Within LAK on r2SCAN geometries, a Zn atom (neighbours O at 1.88, 1.90 and 2.05 Å; nearest metal In at 2.90 Å; 1.92 Å from the defect) at an O vacancy holding one H (charge 0; as H on metal; the missing O was bonded to 2 In, 1 Ga and 1 Zn; nearest metals Zn at 1.9 Å, In at 1.9 Å, Zn at 2.7 Å, In at 2.7 Å and In at 3.5 Å) in amorphous InGaZnO_x (In/Ga/Zn molar ratio 4/1/1) (remark: a learned potential made the glass; it may ionize in a larger cell; this form is never the stable one in HSE06) is found to have a s-orbital spin population in the atom's PAW sphere of 0.050 electrons, a l = 1 projected spin population in the atom's PAW augmentation sphere of 0.055 electrons and an on-site d spin population (PAW sphere) of 0.007 electrons.

Within HSE06 on r2SCAN geometries, an O atom (neighbours Ga at 1.88 Å (which has 4 O), Ga at 2.05 Å (5 O), In at 2.16 Å (4 O), Ga at 2.33 Å (6 O); 3.24 Å from the defect) at an O vacancy (charge +1; the missing O was bonded to 1 In, 1 Ga and 1 Zn; nearest metals In at 2.0 Å, Ga at 2.1 Å, Zn at 2.2 Å, Ga at 3.3 Å and Ga at 3.7 Å) in amorphous In-Ga-Zn oxide (In:Ga:Zn = 1:4:1) (remark: a learned potential made the glass; this form is never the stable one in HSE06) is found to have a s-orbital spin population in the atom's PAW sphere of 0.009 electrons and a l = 1 projected spin population in the atom's PAW augmentation sphere of 0.061 electrons.

An O atom (neighbours Ga at 1.84 Å (which has 3 O), Zn at 2.00 Å (4 O), In at 2.40 Å (5 O), In at 2.46 Å (6 O); 2.54 Å from the defect) at an O vacancy (charge +1; the missing O was bonded to 1 Ga and 3 Zn; nearest metals Ga at 1.8 Å, Zn at 1.9 Å, Zn at 2.4 Å, Zn at 2.4 Å and Zn at 3.3 Å) in amorphous In-Ga-Zn oxide (In:Ga:Zn = 2:1:3) was studied in r2SCAN (remark: a learned potential made the glass; it may ionize in a larger cell; this form is never the stable one in HSE06), where its s-orbital spin population in the atom's PAW sphere equals 0.004 electrons and its l = 1 projected spin population in the atom's PAW augmentation sphere equals 0.050 electrons.

A Zn atom (neighbours O at 1.92, 1.97 and 1.98 Å; nearest metal Zn at 2.87 Å; 1.93 Å from the defect) at an O vacancy (charge +1; the missing O was bonded to 1 In and 2 Zn; nearest metals Zn at 1.9 Å, Zn at 1.9 Å, In at 2.3 Å, Zn at 2.8 Å and Zn at 3.1 Å) in amorphous InGaZnO_x (In/Ga/Zn molar ratio 5/1/6) was studied in HSE06 on r2SCAN geometries (remark: a learned potential made the glass; it may ionize in a larger cell; this form is never the stable one in HSE06), where its s-orbital spin population in the atom's PAW sphere equals 0.039 electrons, its l = 1 projected spin population in the atom's PAW augmentation sphere equals 0.038 electrons and its on-site d spin population (PAW sphere) equals 0.007 electrons.

A Zn atom (neighbours O at 1.87, 1.96, 2.01 and 2.08 Å; nearest metal Zn at 2.93 Å; 3.71 Å from the defect) at interstitial H (charge 0; as H on metal; nearest metals Zn at 1.7 Å, Zn at 1.7 Å, Zn at 2.8 Å, Zn at 3.0 Å and Zn at 3.1 Å) in amorphous In-Ga-Zn oxide (In:Ga:Zn = 1:3:6) was studied in HSE06 on r2SCAN geometries (remark: a learned potential made the glass; the structure isn't a minimum in HSE06; this form is never the stable one in HSE06), where its s-orbital spin population in the atom's PAW sphere equals -0.002 electrons, its l = 1 projected spin population in the atom's PAW augmentation sphere equals -0.003 electrons and its on-site d spin population (PAW sphere) equals 0.003 electrons.

Within r2SCAN, a Zn atom (neighbours O at 1.94, 1.97, 1.98 and 2.00 Å; nearest metal Zn at 2.94 Å; 2.9 Å from the defect) at interstitial H (charge 0; as H on metal; nearest metals Zn at 2.0 Å, Zn at 2.1 Å, Ga at 2.8 Å, Zn at 2.9 Å and Ga at 3.0 Å) in amorphous InGaZnO_x (In/Ga/Zn molar ratio 2/2/1) (remark: a learned potential made the glass; this form is never the stable one in HSE06) is found to have a s-orbital spin population in the atom's PAW sphere of -0.001 electrons, a l = 1 projected spin population in the atom's PAW augmentation sphere of -0.001 electrons and an on-site d spin population (PAW sphere) of 0.000 electrons.

An In atom (neighbours O at 2.09, 2.17, 2.25, 2.26 and 2.50 Å; nearest metal Zn at 3.22 Å; 2.15 Å from the defect) with the most spin in its sphere at an O vacancy holding one H (charge 0; as H on metal; the missing O was bonded to 2 In, 1 Ga and 1 Zn; nearest metals In at 1.9 Å, In at 2.1 Å, Zn at 2.2 Å, Ga at 3.3 Å and Ga at 3.4 Å) in amorphous InGaZnO4 was studied in r2SCAN (remark: a learned potential made the glass; it may ionize in a larger cell; this form is never the stable one in HSE06), where its s-orbital spin population in the atom's PAW sphere equals 0.115 electrons, its l = 1 projected spin population in the atom's PAW augmentation sphere equals 0.075 electrons and its on-site d spin population (PAW sphere) equals 0.005 electrons.

Within r2SCAN, a Ga atom (neighbours O at 1.84, 1.84, 1.84 and 1.90 Å; nearest metal Zn at 2.99 Å; 3.62 Å from the defect) at an O vacancy holding one H (charge 0; as H on metal; the missing O was bonded to 3 Ga; nearest metals Ga at 1.7 Å, Ga at 1.9 Å, Ga at 2.1 Å, Zn at 2.6 Å and Zn at 3.4 Å) in Ga-Zn-O in the amorphous phase (Ga:Zn at. ratio 1:2) (remark: a learned potential made the glass; it may ionize in a larger cell; this form is never the stable one in HSE06) is found to have a s-orbital spin population in the atom's PAW sphere of 0.004 electrons, a l = 1 projected spin population in the atom's PAW augmentation sphere of 0.003 electrons and an on-site d spin population (PAW sphere) of 0.001 electrons.

Within HSE06 on r2SCAN geometries, an O atom (neighbours Ga at 1.86 Å (which has 3 O), Ga at 1.89 Å (4 O), Ga at 2.00 Å (4 O); 2.86 Å from the defect) at an O vacancy (charge +1; the missing O was bonded to 1 In and 2 Ga; nearest metals Ga at 1.5 Å, Ga at 2.1 Å, In at 2.2 Å, Ga at 3.4 Å and Ga at 3.4 Å) in In-Ga-O in the amorphous phase (In:Ga at. ratio 1:2) (remark: a learned potential made the glass; this form is never the stable one in HSE06) is found to have a s-orbital spin population in the atom's PAW sphere of 0.004 electrons and a l = 1 projected spin population in the atom's PAW augmentation sphere of 0.075 electrons.

An In atom (neighbours O at 2.08, 2.15, 2.18, 2.22, 2.31 and 2.37 Å; nearest metal Zn at 3.01 Å; 2.67 Å from the defect) at interstitial H (charge 0; as H on metal; nearest metals Zn at 1.7 Å, In at 2.7 Å, In at 2.9 Å, Zn at 2.9 Å and In at 3.5 Å) in amorphous InGaZnO_x (In/Ga/Zn molar ratio 5/1/3) was studied in HSE06 on r2SCAN geometries (remark: a learned potential made the glass; the structure isn't a minimum in HSE06; this form is never the stable one in HSE06), where its s-orbital spin population in the atom's PAW sphere equals -0.003 electrons, its l = 1 projected spin population in the atom's PAW augmentation sphere equals -0.003 electrons and its on-site d spin population (PAW sphere) equals 0.000 electrons.

An O atom (neighbours Zn at 1.91 Å (which has 4 O), Zn at 2.06 Å (4 O), In at 2.10 Å (5 O), In at 2.27 Å (6 O); H at 2.20 Å; 2.2 Å from the defect) at interstitial H (charge 0; as H on metal; nearest metals Zn at 1.6 Å, Zn at 1.9 Å, In at 2.4 Å, Zn at 3.1 Å and Zn at 3.2 Å) in In-Zn-O in the amorphous phase (In:Zn at. ratio 1:1) was studied in LAK on r2SCAN geometries (remark: a learned potential made the glass; the structure isn't a minimum in HSE06; this form is never the stable one in HSE06), where its s-orbital spin population in the atom's PAW sphere equals 0.003 electrons and its l = 1 projected spin population in the atom's PAW augmentation sphere equals 0.112 electrons.

Within HSE06 on r2SCAN geometries, an O atom (neighbours Ga at 1.88 Å (which has 4 O), Ga at 1.91 Å (3 O), Ga at 1.94 Å (5 O); 2.55 Å from the defect) at an O vacancy (charge +1; the missing O was bonded to 2 Ga and 1 Zn; nearest metals Ga at 1.5 Å, Zn at 2.3 Å, Ga at 2.4 Å, Ga at 3.0 Å and Ga at 3.1 Å) in Ga-Zn-O in the amorphous phase (Ga:Zn at. ratio 2:1) (remark: a learned potential made the glass; this form is never the stable one in HSE06) is found to have a s-orbital spin population in the atom's PAW sphere of 0.010 electrons and a l = 1 projected spin population in the atom's PAW augmentation sphere of 0.059 electrons.

Within LAK on r2SCAN geometries, a Ga atom (neighbours O at 1.81, 1.82, 1.89 and 1.93 Å; nearest metal Ga at 2.98 Å; 4.7 Å from the defect) at an O vacancy (charge +1; the missing O was bonded to 2 Ga and 1 Zn; nearest metals Ga at 1.8 Å, Ga at 1.9 Å, Zn at 2.7 Å, Ga at 3.5 Å and Zn at 3.6 Å) in amorphous InGaZnO_x (In/Ga/Zn molar ratio 1/3/2) (remark: a learned potential made the glass; this form is never the stable one in HSE06) is found to have a s-orbital spin population in the atom's PAW sphere of 0.001 electrons, a l = 1 projected spin population in the atom's PAW augmentation sphere of 0.002 electrons and an on-site d spin population (PAW sphere) of 0.001 electrons.

A Zn atom (neighbours O at 1.94, 1.95, 1.98 and 1.99 Å; nearest metal Ga at 3.03 Å; 4.55 Å from the defect) at an O vacancy (charge +1; the missing O was bonded to 1 Ga and 2 Zn; nearest metals Ga at 1.8 Å, Zn at 2.0 Å, Zn at 2.7 Å, Zn at 2.8 Å and Zn at 2.8 Å) in Ga-Zn-O in the amorphous phase (Ga:Zn at. ratio 1:5) was studied in LAK on r2SCAN geometries (remark: a learned potential made the glass; this form is never the stable one in HSE06), where its s-orbital spin population in the atom's PAW sphere equals 0.002 electrons, its l = 1 projected spin population in the atom's PAW augmentation sphere equals 0.001 electrons and its on-site d spin population (PAW sphere) equals 0.002 electrons.

An O atom (neighbours Ga at 1.85 Å (which has 4 O), Ga at 1.87 Å (3 O), In at 2.14 Å (6 O); 2.6 Å from the defect) at an O vacancy (charge +1; the missing O was bonded to 3 Ga; nearest metals Ga at 1.5 Å, Ga at 2.4 Å, Ga at 2.7 Å, Ga at 2.8 Å and Ga at 3.1 Å) in amorphous In-Ga oxide (In:Ga = 1:5) was studied in HSE06 on r2SCAN geometries (remark: a learned potential made the glass; it may ionize in a larger cell; this form is never the stable one in HSE06), where its s-orbital spin population in the atom's PAW sphere equals 0.014 electrons and its l = 1 projected spin population in the atom's PAW augmentation sphere equals 0.045 electrons.

A Ga atom (neighbours O at 1.80, 1.80 and 1.86 Å; nearest metal Ga at 3.04 Å; 1.74 Å from the defect) at an O vacancy (charge +1; the missing O was bonded to 2 In and 1 Ga; nearest metals Ga at 1.7 Å, In at 2.0 Å, In at 2.1 Å, In at 3.1 Å and Ga at 3.2 Å) in amorphous In-Ga-Zn oxide (In:Ga:Zn = 4:2:3) was studied in r2SCAN (remark: a learned potential made the glass; this form is never the stable one in HSE06), where its s-orbital spin population in the atom's PAW sphere equals 0.030 electrons, its l = 1 projected spin population in the atom's PAW augmentation sphere equals 0.043 electrons and its on-site d spin population (PAW sphere) equals 0.009 electrons.

Within LAK on r2SCAN geometries, an O atom (neighbours Ga at 1.86 Å (which has 3 O), Zn at 1.96 Å (4 O), In at 2.17 Å (6 O); 3.42 Å from the defect) at an O vacancy holding one H (charge 0; as H on metal; the missing O was bonded to 2 In and 1 Ga; nearest metals Zn at 1.7 Å, Ga at 1.9 Å, In at 2.4 Å, In at 2.5 Å and In at 3.8 Å) in amorphous InGaZnO_x (In/Ga/Zn molar ratio 1/2/1) (remark: a learned potential made the glass; it may ionize in a larger cell; this form is never the stable one in HSE06) is found to have a s-orbital spin population in the atom's PAW sphere of 0.009 electrons and a l = 1 projected spin population in the atom's PAW augmentation sphere of 0.059 electrons.

Within LAK on r2SCAN geometries, a Zn atom (neighbours O at 1.97, 2.00, 2.06 and 2.16 Å; H at 1.66 Å; nearest metal Zn at 2.63 Å; 1.66 Å from the defect) at interstitial H (charge 0; as H on metal; nearest metals Zn at 1.7 Å, Ga at 3.0 Å, Zn at 3.4 Å, In at 3.4 Å and In at 3.5 Å) in amorphous InGaZnO_x (In/Ga/Zn molar ratio 2/1/2) (remark: a learned potential made the glass; the structure isn't a minimum in HSE06; this form is never the stable one in HSE06) is found to have a s-orbital spin population in the atom's PAW sphere of -0.001 electrons, a l = 1 projected spin population in the atom's PAW augmentation sphere of 0.019 electrons and an on-site d spin population (PAW sphere) of 0.093 electrons.

An O atom (neighbours In at 2.08 Å (which has 3 O), In at 2.16 Å (5 O), In at 2.18 Å (5 O), In at 2.60 Å (6 O); 2.26 Å from the defect) at an O vacancy (charge +1; the missing O was bonded to 3 In; nearest metals In at 1.7 Å, In at 2.1 Å, In at 2.7 Å, In at 3.0 Å and In at 3.5 Å) in amorphous InGaZnO_x (In/Ga/Zn molar ratio 10/1/1) was studied in LAK on r2SCAN geometries (remark: a learned potential made the glass; the structure isn't a minimum in HSE06; this form is never the stable one in HSE06), where its s-orbital spin population in the atom's PAW sphere equals 0.005 electrons and its l = 1 projected spin population in the atom's PAW augmentation sphere equals 0.083 electrons.

Within HSE06 on r2SCAN geometries, an In atom (neighbours O at 2.10, 2.11, 2.18, 2.22 and 2.34 Å; nearest metal Zn at 3.01 Å; 6.63 Å from the defect) at an O vacancy (charge +1; the missing O was bonded to 2 In and 2 Zn; nearest metals Zn at 2.0 Å, In at 2.3 Å, Zn at 2.5 Å, In at 2.9 Å and Zn at 3.3 Å) in In-Zn-O in the amorphous phase (In:Zn at. ratio 1:5) (remark: a learned potential made the glass; it may ionize in a larger cell; this form is never the stable one in HSE06) is found to have a s-orbital spin population in the atom's PAW sphere of 0.003 electrons, a l = 1 projected spin population in the atom's PAW augmentation sphere of 0.000 electrons and an on-site d spin population (PAW sphere) of 0.000 electrons.

Within LAK on r2SCAN geometries, an O atom (neighbours Zn at 1.94 Å (which has 3 O), Ga at 1.97 Å (4 O), Zn at 2.00 Å (4 O), Zn at 2.06 Å (4 O); 2.47 Å from the defect) at an O vacancy (charge +1; the missing O was bonded to 2 In and 2 Zn; nearest metals Zn at 1.8 Å, In at 2.2 Å, In at 2.5 Å, Zn at 2.6 Å and Ga at 3.3 Å) in amorphous In-Ga-Zn oxide (In:Ga:Zn = 1:1:2) (remark: a learned potential made the glass; this form is never the stable one in HSE06) is found to have a s-orbital spin population in the atom's PAW sphere of 0.006 electrons and a l = 1 projected spin population in the atom's PAW augmentation sphere of 0.037 electrons.

Within LAK on r2SCAN geometries, an In atom (neighbours O at 2.10, 2.13, 2.18, 2.18 and 2.21 Å; nearest metal Ga at 3.00 Å; 2.24 Å from the defect) at an O vacancy (charge +1; the missing O was bonded to 4 In; nearest metals In at 2.1 Å, In at 2.2 Å, In at 2.6 Å, In at 2.6 Å and In at 3.7 Å) in amorphous InGaZnO_x (In/Ga/Zn molar ratio 3/1/1) (remark: a learned potential made the glass; it may ionize in a larger cell; this form is never the stable one in HSE06) is found to have a s-orbital spin population in the atom's PAW sphere of 0.028 electrons, a l = 1 projected spin population in the atom's PAW augmentation sphere of 0.020 electrons and an on-site d spin population (PAW sphere) of 0.006 electrons.

An O atom (neighbours Ga at 2.00 Å (which has 4 O), Ga at 2.12 Å (5 O), In at 2.21 Å (5 O), In at 2.32 Å (6 O); 2.07 Å from the defect) at an O vacancy (charge +1; the missing O was bonded to 3 In and 1 Ga; nearest metals Ga at 2.1 Å, In at 2.1 Å, In at 2.3 Å, In at 2.5 Å and Ga at 3.3 Å) in In-Ga-O in the amorphous phase (In:Ga at. ratio 1:1) was studied in LAK on r2SCAN geometries (remark: a learned potential made the glass; this form is never the stable one in HSE06), where its s-orbital spin population in the atom's PAW sphere equals 0.007 electrons and its l = 1 projected spin population in the atom's PAW augmentation sphere equals 0.047 electrons.

A Ga atom (neighbours O at 1.84, 1.85, 1.90 and 2.00 Å; nearest metal In at 3.03 Å; 1.97 Å from the defect) at an O vacancy (charge +1; the missing O was bonded to 1 In and 2 Ga; nearest metals Ga at 2.0 Å, In at 2.1 Å, Ga at 2.6 Å, Ga at 2.9 Å and In at 3.6 Å) in In-Ga-O in the amorphous phase (In:Ga at. ratio 2:1) was studied in r2SCAN (remark: a learned potential made the glass; the structure isn't a minimum in HSE06; it may ionize in a larger cell; this form is never the stable one in HSE06), where its s-orbital spin population in the atom's PAW sphere equals 0.027 electrons, its l = 1 projected spin population in the atom's PAW augmentation sphere equals 0.023 electrons and its on-site d spin population (PAW sphere) equals 0.009 electrons.

An O atom (neighbours Zn at 2.02 Å (which has 4 O), In at 2.08 Å (4 O), In at 2.11 Å (4 O), In at 2.25 Å (6 O); 2.39 Å from the defect) at an O vacancy (charge +1; the missing O was bonded to 3 In and 1 Zn; nearest metals In at 1.4 Å, In at 2.5 Å, In at 2.6 Å, Zn at 2.6 Å and Zn at 3.6 Å) in amorphous InGaZnO_x (In/Ga/Zn molar ratio 2/1/1) was studied in HSE06 on r2SCAN geometries (remark: a learned potential made the glass; it may ionize in a larger cell; this form is never the stable one in HSE06), where its s-orbital spin population in the atom's PAW sphere equals 0.012 electrons and its l = 1 projected spin population in the atom's PAW augmentation sphere equals 0.050 electrons.

A Zn atom (neighbours O at 1.89, 1.90 and 1.92 Å; H at 1.64 and 1.96 Å; nearest metal Zn at 2.90 Å; 1.64 Å from the defect) at an O vacancy holding two H (charge +1; as two H on metals; the missing O was bonded to 2 Ga and 2 Zn; nearest metals Ga at 2.0 Å, Zn at 2.0 Å, Zn at 2.3 Å, Ga at 2.4 Å and Ga at 3.3 Å) in Ga-Zn-O in the amorphous phase (Ga:Zn at. ratio 5:1) was studied in r2SCAN (remark: a learned potential made the glass; this form is never the stable one in HSE06), where its s-orbital spin population in the atom's PAW sphere equals -0.017 electrons, its l = 1 projected spin population in the atom's PAW augmentation sphere equals 0.003 electrons and its on-site d spin population (PAW sphere) equals 0.117 electrons.

Within LAK on r2SCAN geometries, a Zn atom (neighbours O at 1.97, 1.98, 1.99 and 2.04 Å; H at 1.76 Å; nearest metal Zn at 2.77 Å; 1.76 Å from the defect) at interstitial H (charge 0; as H on metal; nearest metals Zn at 1.8 Å, Zn at 1.8 Å, Zn at 2.4 Å, Zn at 3.0 Å and Zn at 3.1 Å) in In-Zn-O in the amorphous phase (In:Zn at. ratio 1:3) (remark: a learned potential made the glass; the structure isn't a minimum in HSE06; this form is never the stable one in HSE06) is found to have a s-orbital spin population in the atom's PAW sphere of -0.012 electrons, a l = 1 projected spin population in the atom's PAW augmentation sphere of -0.009 electrons and an on-site d spin population (PAW sphere) of 0.086 electrons.

Within HSE06 on r2SCAN geometries, an O atom (neighbours In at 2.08 Å (which has 5 O), In at 2.17 Å (4 O), In at 2.19 Å (5 O); 2.56 Å from the defect) at an O vacancy (charge +1; the missing O was bonded to 2 In and 2 Zn; nearest metals In at 1.7 Å, Zn at 2.2 Å, Zn at 2.5 Å, In at 2.6 Å and Zn at 2.9 Å) in In-Zn-O in the amorphous phase (In:Zn at. ratio 1:2) (remark: a learned potential made the glass; it may ionize in a larger cell; this form is never the stable one in HSE06) is found to have a s-orbital spin population in the atom's PAW sphere of 0.007 electrons and a l = 1 projected spin population in the atom's PAW augmentation sphere of 0.063 electrons.

Within HSE06 on r2SCAN geometries, an In atom (neighbours O at 2.16, 2.16, 2.17 and 2.17 Å; nearest metal In at 3.14 Å; 1.96 Å from the defect) with the most spin in its sphere at an O vacancy (charge +1; the missing O was bonded to 3 In; nearest metals In at 2.0 Å, In at 2.1 Å, In at 2.5 Å, In at 3.4 Å and In at 3.7 Å) in amorphous In2O3 (remark: a learned potential made the glass; this form is never the stable one in HSE06) is found to have a s-orbital spin population in the atom's PAW sphere of 0.075 electrons, a l = 1 projected spin population in the atom's PAW augmentation sphere of 0.062 electrons and an on-site d spin population (PAW sphere) of 0.007 electrons.

A Ga atom (neighbours O at 1.90, 2.01, 2.01, 2.05 and 2.18 Å; H at 1.73 Å; nearest metal Ga at 2.96 Å; 1.73 Å from the defect) at an O vacancy holding one H (charge 0; as H on metal; the missing O was bonded to 3 Ga; nearest metals Ga at 2.2 Å, Ga at 2.4 Å, Ga at 2.6 Å, Ga at 3.1 Å and Ga at 3.3 Å) in amorphous Ga2O3 was studied in HSE06 on r2SCAN geometries (remark: a learned potential made the glass; this form is never the stable one in HSE06), where its s-orbital spin population in the atom's PAW sphere equals 0.002 electrons, its l = 1 projected spin population in the atom's PAW augmentation sphere equals 0.002 electrons and its on-site d spin population (PAW sphere) equals 0.002 electrons.

An In atom (neighbours O at 2.06, 2.17, 2.25 and 2.25 Å; nearest metal Zn at 2.94 Å; 3.85 Å from the defect) with the most spin in its sphere at an O vacancy holding one H (charge 0; as H on metal; the missing O was bonded to 1 In and 2 Ga; nearest metals In at 2.0 Å, Zn at 2.2 Å, In at 3.1 Å, Ga at 3.2 Å and Ga at 3.2 Å) in amorphous InGaZnO_x (In/Ga/Zn molar ratio 2/3/1) was studied in LAK on r2SCAN geometries (remark: a learned potential made the glass; this form is never the stable one in HSE06), where its s-orbital spin population in the atom's PAW sphere equals 0.145 electrons, its l = 1 projected spin population in the atom's PAW augmentation sphere equals 0.092 electrons and its on-site d spin population (PAW sphere) equals 0.006 electrons.

Within LAK on r2SCAN geometries, a Zn atom (neighbours O at 1.92, 1.94 and 2.03 Å; nearest metal Zn at 2.84 Å; 1.9 Å from the defect) at an O vacancy (charge +1; the missing O was bonded to 4 Zn; nearest metals Zn at 1.9 Å, Zn at 2.1 Å, Zn at 2.3 Å, Zn at 3.1 Å and In at 3.5 Å) in amorphous In-Ga-Zn oxide (In:Ga:Zn = 1:1:4) (remark: a learned potential made the glass; this form is never the stable one in HSE06) is found to have a s-orbital spin population in the atom's PAW sphere of 0.036 electrons, a l = 1 projected spin population in the atom's PAW augmentation sphere of 0.038 electrons and an on-site d spin population (PAW sphere) of 0.009 electrons.